Computed values

At the r2SCAN level, AgBaBi [P4/nmm] shows a formation enthalpy of -0.72 eV atom⁻¹.
According to HSE06+D3, Ga₂I₃ [P2₁/c] has a formation enthalpy of -0.46 eV atom⁻¹.
At the r2SCAN+rVV10 level, In₂S₅Zn₂ [R3m] shows a formation enthalpy of -0.79 eV atom⁻¹.
At the r2SCAN level, IrLaSn [P6̄2m] shows a formation enthalpy of -0.88 eV atom⁻¹.
According to r2SCAN, MgRhAu [P4/nmm] has a formation enthalpy of -0.33 eV atom⁻¹.
According to r2SCAN, InLa₂ [P6₃/mmc] has a formation enthalpy of -0.48 eV atom⁻¹.
According to PBE, CsGe₂Pt₂ [Fmmm] has a formation enthalpy of -0.47 eV atom⁻¹.
At the HSE06 level, Al₄CN₂O [Pm] shows a formation enthalpy of -1.37 eV atom⁻¹.
At the PBEsol level, HfLiMgPd [P4/nmm] shows a formation enthalpy of -0.41 eV atom⁻¹.
At the r2SCAN+rVV10 level, rubidium tetrabromopalladate(II) (Rb₂PdBr₄) [P4/mmm] shows a formation enthalpy of -1.33 eV atom⁻¹.
At the r2SCAN level, CsPb5F11 [Cm] shows a formation enthalpy of -2.57 eV atom⁻¹.
At the r2SCAN level, aluminium orthophosphate (AlPO₄) [C2/c] shows a formation enthalpy of -2.84 eV atom⁻¹. In the lab, AlPO4 (phase not stated) shows a formation enthalpy of -2.994 eV/atom (298 K).
At the PBE level, lanthanum hexaboride (LaB₆) [Pm3̄m] shows a formation enthalpy of -0.56 eV atom⁻¹. When it is measured, the formation enthalpy is -400.4 kJ/mol (298 K, solution calorimetry in Pt).
At the r2SCAN level, K₂LuO₄Y [P2/m] shows a formation enthalpy of -3.01 eV atom⁻¹.
According to r2SCAN, La₂PdRh [Amm2] has a formation enthalpy of -0.82 eV atom⁻¹.
At the PBEsol level, CoLaSi [P4/nmm] shows a formation enthalpy of -0.72 eV atom⁻¹.
At the r2SCAN level, F₇PbTa [P2₁/m] shows a formation enthalpy of -3.25 eV atom⁻¹.
At the r2SCAN level, TiFeP [Pnma] shows a formation enthalpy of -0.97 eV atom⁻¹.
According to r2SCAN+rVV10, Na3YCl6 [R3] has a formation enthalpy of -2.37 eV atom⁻¹.
According to r2SCAN+rVV10, BiLi₂Pd [F4̄3m] has a formation enthalpy of -0.53 eV atom⁻¹.
According to PBEsol, BiBr₂O₂Y [Pmma] has a formation enthalpy of -2.08 eV atom⁻¹.
According to r2SCAN, Ta2Pt3Se8 [Pbam] has a formation enthalpy of -0.74 eV atom⁻¹.
At the PBEsol level, beta-Sn₅Ti₆ shows a formation enthalpy of -0.44 eV atom⁻¹.
At the r2SCAN+rVV10 level, HgNbO₃ [P1̄] shows a formation enthalpy of -2.16 eV atom⁻¹.
At the PBE level, BaY2Ga6 [P6/mmm] shows a formation enthalpy of -0.59 eV atom⁻¹.
At the PBE level, CuNiSb₂ [P3̄m1] shows a formation enthalpy of -0.14 eV atom⁻¹.
At the r2SCAN level, rock-salt argentic oxide shows a formation enthalpy of -0.04 eV atom⁻¹. In experiments on Ag2O2 (P21/c), the formation enthalpy is -5.8 kcal/mol, or -0.0629 eV/atom (298 K).
At the r2SCAN level, LaLi₇P₂ [R3̄m] shows a formation enthalpy of -0.66 eV atom⁻¹.
At the r2SCAN level, Ir₃Ni [Pm3̄m] shows a formation enthalpy of 0.07 eV atom⁻¹.
According to r2SCAN+rVV10, β-plumbous oxide [Pbcm] has a formation enthalpy of -1.27 eV atom⁻¹. Measurements on it find a formation enthalpy of -217.8 kJ/mol (298.15 K, yellow form).
According to r2SCAN+rVV10, O₃SbTl₃ [P3̄] has a formation enthalpy of -0.90 eV atom⁻¹.
According to r2SCAN+rVV10, Na₂S₃Sn₂ [C2/c] has a formation enthalpy of -0.89 eV atom⁻¹.